Calculated properties

| formula | case | functional | remark | log10 of the surface reaction rate constant relative to the adsorbed state, k in s⁻¹, T = 250 °C |
|---|---|---|---|---|
| aminated monoclinic HfO₂(001) with 3.8 × 10¹⁴ cm⁻² bridging NH₂ and 3.8 × 10¹⁴ cm⁻² bridging OH | reaction MoO2Cl2 → MoO2Cl(H)* + Cl* (addition of the surface's O-H to its oxo ligand, with what it took from the surface in brackets, in which further bonds part too), in-plane cell area 1.06 nm², pressure of the gas 10 Pa | transition-state theory on HSE06-D3(BJ)//r2SCAN+rVV10 | r2SCAN+rVV10 missed its lab check on sticking probabilities; a lower path may exist; the saddle may be that of another motion; the slab has a lower form; with estimated vibrations | -1.0 |
| clean tungsten (110) surface | reaction Mo(NtBu)2(NMe2)2 → Mo(NtBu)(NMe2)2* + NtBu* (Mo(NtBu)2(NMe2)2 = bis(tert-butylimido)bis(dimethylamido)molybdenum) at a full inhibitor layer of butanethiol (bound by BuSH → C4H9S* + ½ H2; 6.1 per nm²), less one molecule per cell,, in-plane cell area 1.48 nm², pressure of the gas 10 Pa | transition-state theory on optB88-vdW//r2SCAN+rVV10 | not checked against measurements; a surface atom is drawn up, over an unknown barrier; from a constrained structure, not a true saddle; its electronic state is in doubt; the reference layer relaxed to a lower form; with estimated vibrations | -63.2 |
| NH₂/NH-terminated amorphous Si₃N₄ (4.3 NH₂/nm², 4.3 NH/nm²) | reaction N-[C6H12BO2]* + Hf(NMe2)4 → N-Hf(NMe2)3* + [C6H12BO2]NMe2 (Hf(NMe2)4 = tetrakis(dimethylamido)hafnium) at a full inhibitor layer of pinacolborane (bound by HBpin + H* → BC6H12O2* + H2; 1.7 per nm²), in-plane cell area 1.16 nm², pressure of the gas 10 Pa | transition-state theory on rev-vdW-DF2//r2SCAN+rVV10 | not checked against measurements; its edge-sharing tetrahedra may be unusually reactive; one patch of a glass that a learned potential made; the slab has a lower form; with estimated vibrations | -14.6 |
| clean ruthenium (0001) surface | reaction Hf(NMe2)4 → Hf(NMe2)3* + NMe2* (Hf(NMe2)4 = tetrakis(dimethylamido)hafnium) at a full inhibitor layer of CF3C2H4SH (bound by CF3C2H4SH → C3H4SF3* + ½ H2; 5.7 per nm²), less one molecule per cell,, in-plane cell area 1.57 nm², pressure of the gas 10 Pa | transition-state theory on optB88-vdW//r2SCAN+rVV10 | not checked against measurements; a surface atom is drawn up, over an unknown barrier; from a constrained structure, not a true saddle; the reference layer relaxed to a lower form; with estimated vibrations | -49.8 |
| clean copper (111) surface | reaction Hf(NMe2)4 → Hf(NMe2)3* + NMe2* (Hf(NMe2)4 = tetrakis(dimethylamido)hafnium) at a full inhibitor layer of butyltrihydroxysilane (bound by Si(nBu)(OH)3 → SiC4H11O3* + ½ H2; 5.4 per nm²), less one molecule per cell,, in-plane cell area 1.48 nm², pressure of the gas 10 Pa | transition-state theory on optB88-vdW//r2SCAN+rVV10 | not checked against measurements; a surface atom is drawn up, over an unknown barrier; from a constrained structure, not a true saddle; the inhibitors move aside, over an unknown barrier; the reference layer relaxed to a lower form; with estimated vibrations | -25.4 |
| a-Al₂O₃ (7.2 OH/nm²) | reaction [C8H11O2Si]* + Mo(CO)6 → [C8H11O2Si]Mo(CO)5* + CO at a full inhibitor layer of trimethoxy(phenyl)silane (bound by SiPh(OMe)3 + H* → SiC8H11O2* + CH4O; 1.8 per nm²), less one molecule per cell,, in-plane cell area 1.11 nm², pressure of the gas 10 Pa | transition-state theory on optB88-vdW//r2SCAN+rVV10 | not checked against measurements; one patch of a glass that a learned potential made; the slab has a lower form; with estimated vibrations | -1.6 |
| α-cristobalite SiO2(101) with 4.9 NH2 per nm² | reaction N-H* + Hf(MeCp)2Me(OMe) → N-Hf(MeCp)2(OMe)* + CH4 (Hf(MeCp)2Me(OMe) = methoxo(methyl)bis(methylcyclopentadienyl)hafnium), 1.63 nm² cell, gas at 10 Pa | transition-state theory on HSE06-D3(BJ)//r2SCAN+rVV10 | r2SCAN+rVV10 missed its lab check on sticking probabilities; the slab has a lower form; the surface is metastable, as it has a lower form; with estimated vibrations | -2.5 |
| amorphous MoO3 with 4.1 OH per nm² (a model of molybdenum's native oxide) | reaction O-H* + Ru(tmm)(CO)3 → O-Ru(CO)3(tmm·H)* (Ru(tmm)(CO)3 = tricarbonyl(trimethylenemethane)ruthenium) at a full inhibitor layer of butylphosphonic acid (bound by BuPO3H2 + OH* → PC4H10O3* + H2O; 3.4 per nm²), less one molecule per cell,, 1.46 nm² cell, gas at 10 Pa | transition-state theory on rev-vdW-DF2//r2SCAN+rVV10 | not checked against measurements; a structure isn't fully relaxed; from a constrained structure, not a true saddle; one patch of a glass that a learned potential made; the reference layer relaxed to a lower form; with estimated vibrations | -2.8 |